According to DFT (PBEsol), random substitution of ruthenium by aluminum in tetragonal Ru2Al3 (I4/mmm) (Ru-site fraction 15%, overall site fraction 6.0/100) has a closest Ru···Ru contact of 2.99 Å, a shortest Ru–Al distance of 2.46 Å and a closest Al···Al contact of 2.57 Å.